Simulation summary

Task: estimate the DFT-r2SCAN result for a substitutional Rh impurity at the Ru site in Y₅Ru₂O₁₂ in #12 (1 of 4 replaced).
Answer: ΔE_sub 1.3 eV

Task: estimate the optB88-vdW result for Pt4Se5STe2 in P1 (remark: doubtful: it includes the strain energy of another functional's geometry).
Answer: ΔH_mix relative to Pt₂Se₃Te (Cm) and Pt₂S₃Te (Cm) 4.825 meV/atom

Task: estimate the DFT (LDA) result for Zr₂Ni₂P₃ in #2.
Answer: density of states N(E) averaged over approximately EF ± 0.4 eV 0.459 states/eV per atom

Task: estimate the DFT-r2SCAN result for CaAuAgIn in #216.
Answer: lattice parameter a 6.981 angstrom, density 8.976 g cm⁻³, average nearest-neighbor distance 3.023 angstrom and shortest interatomic distance d_min 3.023 angstrom

Q: What does DFT-HSE06 give for BaPtGaSn₂ in #107?
A: The B0 is 67 GPa.

Task: estimate the DFT-PBEsol result for a substitutional Ti impurity at the Sc site in ScAs (scandium arsenide) in #194 (1 of 16 replaced).
Answer: density of states N(E) averaged over approximately EF ± 0.4 eV 0.274 states/eV per atom

Q: What does DFT-PBEsol give for Rb₂CdSnCl₆ (101̄0) in #148 (4.4-Å-thick slab)?
A: The theoretical band gap is 3.7 eV.

Q: What does optB86b-vdW give for neutral Zn on the Cd site (site 3 of 4) in Cd₄Zn₂Se₅Te in #156 (pure-element reservoirs, 36-atom supercell) (remark: doubtful: it includes the strain energy of another functional's geometry)?
A: The defect formation energy is -0.3 eV.

Q: What does DFT-PBEsol give for BaLaNiRuO₆ (100) in #82 (5.5-Å-thick slab)?
A: The workfunction is 4.2 eV.

Task: estimate the DFT-HSE06 result for Al₃N₂As in #36.
Answer: enthalpy of formation -1.1 eV/atom

Task: estimate the DSH result for a substitutional P impurity at the Se site in B4 magnesium selenide (1 of 24 replaced) (remark: doubtful).
Answer: theoretical max. energy gap near EF 2.359 eV
In experiments on undoped MgSe (zinc blende, F-43m), the band gap is 4.05 eV (300 K).

Task: estimate the MACE-MPA-0 (machine-learned potential) result for Au13Cu2 in P-1.
Answer: lowest zone-centre optic mode frequency (negative when imaginary) 34.13 1/cm

Task: estimate the DFT (LDA) result for D03 WTa₃ in #225.
Answer: density of states N(E) averaged over approximately EF ± 0.4 eV 1.073 states/eV per atom

Q: What does DFT-PBEsol give for TlLaInCuCl6 in R3?
A: The average volume per atom is 28 Å3/atom.

Task: estimate the DFT-r2SCAN result for a neutral O vacancy defect (6-fold site) in BaCaTa₂O₆ in #123 (30-atom host supercell).
Answer: density of states N(E) averaged over approximately EF ± 0.4 eV 0.242 states/eV per atom

Q: What does HSE12+SOC give for BaCuSi (100) in #129 (6.2-Å-thick slab)?
A: The theoretical band gap is 0.0 eV.

Task: estimate the MS1 result for L12 YPd₃ (111) in #221 (7.0-Å-thick slab).
Answer: density of states N(E) averaged over approximately EF ± 0.2 eV 0.541 states/eV per atom

Q: What does DFT-PBEsol give for the (0001) surface of Pd3AuBi6Sb2 in R-3 (4.0 Å film) (remark: doubtful: the cells may differ in a second way, such as a distortion that only some of them made, so their differences needn't come from the stated change)?
A: The workfunction is 4.0 eV.

Task: estimate the SCAN+rVV10 result for the (010) surface of SnGeBi2Se5 in Cm (11.6 Å film).
Answer: conduction band minimum below the vacuum level 3.8 eV

Q: What does DFT-PBEsol give for a substitutional Sn impurity at the Se site in Ag₃NO₃Se in #161 (1 of 4 replaced) (remark: doubtful: the moment doesn't fit the electron count, so bands are partly filled on this k-mesh)?
A: The net magnetic moment of the simulation cell (spin only) is 0.707 μ_B and the largest atomic spin magnetic moment is 0.079 μ_B.

Task: estimate the DFT-HSE06 result for a (100) slab of PbSe₂ (lead diselenide) in #140 (9.6-Å-thick slab).
Answer: theoretical direct band gap 0.761 eV

Task: estimate the HSE06+D3(BJ) result for Hf₂VSe₃Te₃ in #8.
Answer: net spin moment 0.2 Bohr magnetons per atom

Q: What does mBEEF give for α-tellurium dioxide (100) (12.1-Å-thick slab) (remark: doubtful: it includes the strain energy of another functional's geometry)?
A: The surface energy per unit area is 0.4 J m-2.

Task: estimate the DFT-HSE06 result for InAlAsSb (100) in #31 (19.5-Å-thick slab).
Answer: IP 5.3 eV

Task: estimate the DFT-r2SCAN result for Pd₅Cu₂Sb in #69.
Answer: lattice parameter a 9.223 angstrom, unit cell dimension b 9.230 angstrom and c 11.34 angstrom

Q: What does DFT (LDA) give for a 2D sheet of ZrSnS₂Se₂ in #31 (layer count 2) (remark: doubtful: the gap is so narrow that the bands may be crossed or inverted)?
A: The theoretical band gap is 0.0 eV.

Q: What does DFT-r2SCAN give for In₃AsS₂ in #71?
A: The density of states N(E) averaged over approximately EF ± 0.2 eV is 0.251 states/eV per atom.

Task: estimate the DFT-HSE06 result for a neutral F vacancy in a sheet of CuF3 (32-atom cell) (remark: doubtful: two programs disagree under PBEsol).
Answer: theoretical occupied-unoccupied gap 0.855 eV, net magnetic moment of the simulation cell (spin only) 15 μ_B and largest atomic spin magnetic moment 1.285 μ_B

Q: What does DFT-PBEsol give for Al substituting for Mo (6-fold site) in Mo3B2 in P4/mbm (1 in 18)?
A: The ΔE_sub is 1.0 eV.

Q: What does DFT-PBEsol give for ScGa₁₁Ge₆O₃₀ in #1 (remark: doubtful: the cell isn't fully relaxed)?
A: The theoretical band gap is 2.7 eV.

Q: What does DFT-r2SCAN give for Sn₂Cd₃SeTe₄ in #139?
A: The average volume per atom is 29 Å3/atom.

Task: estimate the r²SCAN+SOC result for Pd₂AuCu₂ (001) in #12 (4.3-Å-thick slab).
Answer: workfunction 4.6 eV